Q: What does DFT-r2SCAN give for the 99Ru Mössbauer spectrum of ScZr2Ru4Ga in R-3m?
A: The site-averaged isomer shift δ_IS (rel. to Ru metal) is -0.26 mm/s.

Task: estimate the DFT-r2SCAN result for Ru-99 Moessbauer spectrometry of NbRuB in Pmma.
Answer: site-averaged isomer shift δ_IS (rel. to Ru metal) -0.09 mm/s

Q: What does DFT-r2SCAN give for Ru-99 Moessbauer spectrometry of Sc2Ru5B2As in P4/mbm?
A: The site-averaged isomer shift δ_IS (rel. to Ru metal) is -0.30 mm/s.

Task: estimate the DFT-r2SCAN result for Ru-99 Moessbauer spectrometry of Ru5ZnAl6 in Immm.
Answer: site-averaged isomer shift δ_IS (rel. to Ru metal) -0.45 mm/s

Q: What does DFT-r2SCAN give for Ru-99 Moessbauer spectrometry of La2Ru5Si4 in Fmmm?
A: The site-averaged isomer shift δ_IS (rel. to Ru metal) is -0.33 mm/s.

Q: What does DFT-r2SCAN give for Ru-99 Moessbauer spectrometry of Ti6CrRu5 in Immm?
A: The site-averaged isomer shift δ_IS (rel. to Ru metal) is 0.06 mm/s.

Task: estimate the DFT-r2SCAN result for Ru-99 Moessbauer spectrometry of La14Ru3Pt6 in P3m1.
Answer: site-averaged isomer shift δ_IS (rel. to Ru metal) 0.13 mm/s

Task: estimate the DFT-r2SCAN result for Ru-99 Moessbauer spectrometry of La5Ru19P12 in P-62m.
Answer: site-averaged isomer shift δ_IS (rel. to Ru metal) -0.42 mm/s

Q: What does DFT-r2SCAN give for Ru-99 Moessbauer spectrometry of Zr2Ru5ZnSi2 in P4/mbm?
A: The site-averaged isomer shift δ_IS (rel. to Ru metal) is -0.35 mm/s.

Q: What does DFT-r2SCAN give for Ru-99 Moessbauer spectrometry of Zr3TiRu4 in Pmmm?
A: The site-averaged isomer shift δ_IS (rel. to Ru metal) is -0.04 mm/s.

Task: estimate the DFT-r2SCAN result for Ru-99 Moessbauer spectrometry of Ru6Al5Si in Cmmm.
Answer: site-averaged isomer shift δ_IS (rel. to Ru metal) -0.39 mm/s

Q: What does DFT-r2SCAN give for Ru-99 Moessbauer spectrometry of LaBiRu2O7 in Imma?
A: The site-averaged isomer shift δ_IS (rel. to Ru metal) is -0.32 mm/s.

Q: What does DFT-r2SCAN give for the 99Ru Mössbauer spectrum of Zr4FeRu3 in P4/mmm?
A: The site-averaged isomer shift δ_IS (rel. to Ru metal) is -0.03 mm/s.

Task: estimate the DFT-r2SCAN result for Ru-99 Moessbauer spectrometry of NiRuGe in Cm.
Answer: site-averaged isomer shift δ_IS (rel. to Ru metal) -0.50 mm/s

Task: estimate the DFT-r2SCAN result for the 99Ru Mössbauer spectrum of U2Ru3Si5 in C2/c.
Answer: site-averaged isomer shift δ_IS (rel. to Ru metal) -0.20 mm/s

Q: What does DFT-r2SCAN give for Ru-99 Moessbauer spectrometry of Y8Ru3Pt2 in Cmmm?
A: The site-averaged isomer shift δ_IS (rel. to Ru metal) is 0.08 mm/s.

Task: estimate the DFT-r2SCAN result for Ru-99 Moessbauer spectrometry of ThSc3Ru4 in R-3m.
Answer: site-averaged isomer shift δ_IS (rel. to Ru metal) -0.20 mm/s

Q: What does DFT-r2SCAN give for Ru-99 Moessbauer spectrometry of V6Ru5Rh in C2/m?
A: The site-averaged isomer shift δ_IS (rel. to Ru metal) is 0.10 mm/s.

Task: estimate the DFT-r2SCAN result for Ru-99 Moessbauer spectrometry of VW2Ru9 in P4/mmm.
Answer: site-averaged isomer shift δ_IS (rel. to Ru metal) 0.06 mm/s

Q: What does DFT-r2SCAN give for Ru-99 Moessbauer spectrometry of Ba2Ti3Ru4O18 in P21/c?
A: The site-averaged isomer shift δ_IS (rel. to Ru metal) is 0.05 mm/s.

Q: What does DFT-r2SCAN give for the 99Ru Mössbauer spectrum of Ta2Ru3Rh3 in Pmmm?
A: The site-averaged isomer shift δ_IS (rel. to Ru metal) is -0.02 mm/s.

Task: estimate the DFT-r2SCAN result for Ru-99 Moessbauer spectrometry of Sc2Ru3Ga5 in C2/c.
Answer: site-averaged isomer shift δ_IS (rel. to Ru metal) -0.43 mm/s

Q: What does DFT-r2SCAN give for the 99Ru Mössbauer spectrum of Nb4FeRu5 in C2/m?
A: The site-averaged isomer shift δ_IS (rel. to Ru metal) is 0.00 mm/s.

Q: What does DFT-r2SCAN give for Ru-99 Moessbauer spectrometry of Ru in R-3m?
A: The site-averaged isomer shift δ_IS (rel. to Ru metal) is 0.04 mm/s.

Q: What does DFT-r2SCAN give for Ru-99 Moessbauer spectrometry of NaLi2Ru6O12 in P-6?
A: The site-averaged isomer shift δ_IS (rel. to Ru metal) is -0.43 mm/s.

Q: What does DFT-r2SCAN give for Ru-99 Moessbauer spectrometry of Ru3PtAl4 in Pmmm?
A: The site-averaged isomer shift δ_IS (rel. to Ru metal) is -0.44 mm/s.

Task: estimate the DFT-r2SCAN result for Ru-99 Moessbauer spectrometry of YMgRu in P-62m.
Answer: site-averaged isomer shift δ_IS (rel. to Ru metal) -0.01 mm/s

Task: estimate the DFT-r2SCAN result for Ru-99 Moessbauer spectrometry of Y4ScRu5 in P4/mmm.
Answer: site-averaged isomer shift δ_IS (rel. to Ru metal) -0.19 mm/s

Q: What does DFT-r2SCAN give for Ru-99 Moessbauer spectrometry of V3Ru4Ge in R-3m?
A: The site-averaged isomer shift δ_IS (rel. to Ru metal) is -0.17 mm/s.

Q: What does DFT-r2SCAN give for Ru-99 Moessbauer spectrometry of Ta4VRu3 in Pmmm?
A: The site-averaged isomer shift δ_IS (rel. to Ru metal) is 0.02 mm/s.

Q: What does DFT-r2SCAN give for Ru-99 Moessbauer spectrometry of Ta6NbRu5 in Immm?
A: The site-averaged isomer shift δ_IS (rel. to Ru metal) is -0.01 mm/s.

Task: estimate the DFT-r2SCAN result for Ru-99 Moessbauer spectrometry of Ru2Sb3Te in Pm.
Answer: site-averaged isomer shift δ_IS (rel. to Ru metal) -0.58 mm/s